First-principles data

| Compound | Space group | System | Method | Remark | Result |
|---|---|---|---|---|---|
| TcRb2Br2Cl4 | I4/mmm, #139 | - | r²SCAN + spin-orbit coupling | - | mL(Tc) with spins along the c direction -0.027 μ_B; mL(Br) with spins along the c direction 0.005 μ_B; technetium orbital moment m_orb for S ∥ a 0.009 μ_B |
| IrCuAg | P4/nmm | - | r2SCAN meta-GGA | - | EFG tensor eigenvalue Vzz for Ir -2.81 ×10²¹ V/m²; Ir quadrupolar asymmetry parameter ηQ 0.00; Ir NQCC (absolute value) 55.5 MHz; highest zero-field quadrupole resonance frequency of the Ir nuclei 27.8 MHz |
| Nb2SrO4 | Pbcm, #57 | - | r²SCAN + spin-orbit coupling | - | equilibrium electron-hole pair density of the undoped crystal at 600 K 2.8e+14 cm^-3 |
| Au2IrSr6 | Pnnm, #58 | - | r2SCAN meta-GGA | - | EFG tensor eigenvalue Vzz for Ir 1.27 ×10²¹ V/m²; Ir quadrupolar asymmetry parameter ηQ 0.46; Ir NQCC (absolute value) 25.0 MHz; highest zero-field quadrupole resonance frequency of the Ir nuclei 12.9 MHz; EFG tensor eigenvalue Vzz for Au 4.02 ×10²¹ V/m²; Au quadrupolar asymmetry parameter ηQ 0.19 |
| Cu2SrO2 | I41/amd, #141 | electrons as charge carriers | HSE06 + spin-orbit coupling | - | maximum S²σ/τ at 300 K for abs(S) ≥ 100 μV/K 3.3 ×10¹⁰ W/(m K² s); maximum S²σ/τ at 600 K for abs(S) ≥ 100 μV/K 28 ×10¹⁰ W/(m K² s) |
| CsCl-type cesium auride | - | - | HSE06 + spin-orbit coupling | - | thermopower S (undoped, T = 600 K) 55 uV/K |
| chalcopyrite silver gallium selenide | - | gallium self-interstitial | r²SCAN with HSE06 band edges | further charges may be stable | (+1/+3) defect level above the top of the valence band 0.40 eV; (+1/+3) defect level below the bottom of the conduction band 1.00 eV |
| IrKCl2F4 | P42/mcm, #132 | - | r2SCAN meta-GGA | - | EFG tensor eigenvalue Vzz for Ir 39.8 ×10²¹ V/m²; Ir quadrupolar asymmetry parameter ηQ 0.03 |
| Al2Ca6O | C2/m, #12 | - | r2SCAN meta-GGA | - | EFG tensor eigenvalue Vzz for Al 2.05 ×10²¹ V/m²; Al NQCC (absolute value) 7.26 MHz; highest zero-field quadrupole resonance frequency of the Al nuclei 2.18 MHz; EFG tensor eigenvalue Vzz for O -1.00 ×10²¹ V/m² |
| V4MnCoO12 | P1, #1 | - | r²SCAN+U | - | Co RMS displacement per axis at 0 K 0.044 angstrom; Mn RMS displacement per axis at 0 K 0.045 angstrom; V RMS displacement per axis at 0 K 0.042 angstrom; O RMS displacement per axis at 0 K 0.065 angstrom |
| InGaAs2(001) with a Hf5Si3 overlayer | - | - | r²SCAN with HSE06 band edges | this method failed its lab check | Schottky barrier Φn 0.08 eV; Schottky barrier Φp 0.44 eV |
| RaFeAsO | P4/nmm | - | r2SCAN meta-GGA | - | density of states at the Fermi level 0.68 per eV per atom |